First-principles data

## Ca3Cd2O5 [C2/m]
G0W0 from r²SCAN, before the exciton results
calculated G0W0 band gap without excitonic effects: 4.10 eV

## Na10H(CH3)(CN2)4 [P-1]
G0W0 from r²SCAN, before the exciton results
calculated G0W0 band gap without excitonic effects: 6.46 eV

## AlSi2S [P-3m1]
G0W0 from r²SCAN, before the exciton results
calculated G0W0 band gap without excitonic effects: 1.62 eV

## chalcopyrite ZnGeP2 [I-42d]
G0W0 from r²SCAN, before the exciton results
calculated G0W0 band gap without excitonic effects: 1.99 eV

## Rb2Pb2Ti2O7 [P-3m1]
G0W0 from r²SCAN, before the exciton results
calculated G0W0 band gap without excitonic effects: 5.05 eV

## TiV2MoO10 [Pc]
G0W0 from r²SCAN, before the exciton results
calculated G0W0 band gap without excitonic effects: 3.52 eV

## rhombohedral LaAlO3 [R-3c]
G0W0 from r²SCAN, before the exciton results
calculated G0W0 band gap without excitonic effects: 6.05 eV

## AsS2 [P21]
G0W0 from r²SCAN, before the exciton results
calculated G0W0 band gap without excitonic effects: 2.36 eV

## Zr24Sn7RuO64 [P-43m]
G0W0 from r²SCAN, before the exciton results
calculated G0W0 band gap without excitonic effects: 3.60 eV

## BaCdSiSe4 [Ama2]
G0W0 from r²SCAN, before the exciton results
calculated G0W0 band gap without excitonic effects: 3.66 eV

## LiIn5Se8 [F-43m]
G0W0 from r²SCAN, before the exciton results
calculated G0W0 band gap without excitonic effects: 0.86 eV

## Li2MgBr4 [Fmmm]
G0W0 from r²SCAN, before the exciton results
calculated G0W0 band gap without excitonic effects: 6.71 eV

## K2CdH4 [Pnma]
G0W0 from r²SCAN, before the exciton results
calculated G0W0 band gap without excitonic effects: 6.35 eV

## rock-salt BaO [Fm-3m]
G0W0 from r²SCAN, before the exciton results
calculated G0W0 band gap without excitonic effects: 3.85 eV

## CaAl2ThO6 [P21/m]
G0W0 from r²SCAN, before the exciton results
calculated G0W0 band gap without excitonic effects: 7.48 eV

## NaLi3Mg4Sb4O16 [C2]
G0W0 from r²SCAN, before the exciton results
calculated G0W0 band gap without excitonic effects: 5.11 eV

## Lu3RhS6 [Fdd2]
G0W0 from r²SCAN, before the exciton results
calculated G0W0 band gap without excitonic effects: 2.59 eV

## ordered Mg0.5Zn0.5O [P2/m]
G0W0 from r²SCAN, before the exciton results
calculated G0W0 band gap without excitonic effects: 4.48 eV

## ordered Mg0.5Hg0.5Te [P-4m2]
G0W0 from r²SCAN, before the exciton results
calculated G0W0 band gap without excitonic effects: 1.70 eV

## ScSnS2Br [Pnma]
G0W0 from r²SCAN, before the exciton results
calculated G0W0 band gap without excitonic effects: 2.92 eV

## Al2Ge5O13 [C2/c]
G0W0 from r²SCAN, before the exciton results
calculated G0W0 band gap without excitonic effects: 5.75 eV

## AgBe6Au11O24 [C2/m]
G0W0 from r²SCAN, before the exciton results
calculated G0W0 band gap without excitonic effects: 2.53 eV

## Zn2Ta2NF11 [Cmmm]
G0W0 from r²SCAN, before the exciton results
calculated G0W0 band gap without excitonic effects: 6.73 eV

## Rb2CaSnO4 [Pbcm]
G0W0 from r²SCAN, before the exciton results
calculated G0W0 band gap without excitonic effects: 5.05 eV

## Cs2K5SbTe2 [I4/mmm]
G0W0 from r²SCAN, before the exciton results
calculated G0W0 band gap without excitonic effects: 2.30 eV

## CaCN2 [R-3m]
G0W0 from r²SCAN, before the exciton results
calculated G0W0 band gap without excitonic effects: 5.97 eV

## Na2WO4 [Fd-3m]
G0W0 from r²SCAN, before the exciton results
calculated G0W0 band gap without excitonic effects: 7.86 eV

## CsNaSbClF6 [Cmc21]
G0W0 from r²SCAN, before the exciton results
calculated G0W0 band gap without excitonic effects: 7.93 eV

## Ac2MgHfS6 [P21/c]
G0W0 from r²SCAN, before the exciton results
calculated G0W0 band gap without excitonic effects: 3.46 eV

## LiMg2InO4 [I4/mmm]
G0W0 from r²SCAN, before the exciton results
calculated G0W0 band gap without excitonic effects: 5.17 eV

## Ba2SnS4 [P21/c]
G0W0 from r²SCAN, before the exciton results
calculated G0W0 band gap without excitonic effects: 3.57 eV

## Na6SeS5 [P31m]
G0W0 from r²SCAN, before the exciton results
calculated G0W0 band gap without excitonic effects: 2.94 eV